DFT results

Q: What does HSE06 give for a C dangling bond (backed by three Si, a C adatom over a second-layer C) with added F near the interface of SiO2 on the polar faces of 4H-SiC (0.4 Å into the amorphous SiO2 from interface 1, the Si face, (0001), of 4H-SiC against SiO2) (remark: one site in one model; the site was built around H, so may be tight; a lower structure may be missing; not checked against measurements)?
A: The binding energy (positive if bound) relative to interstitial F 7.3 Å into the 4H-SiC (Fermi level at the VBM of 4H-SiC) is 2.05 eV, the binding energy (positive if bound) relative to interstitial F 7.3 Å into the 4H-SiC (Fermi level at mid-gap of 4H-SiC) is 4.24 eV and the binding energy (positive if bound) relative to interstitial F 7.3 Å into the 4H-SiC (Fermi level at the CBM of 4H-SiC) is 3.59 eV.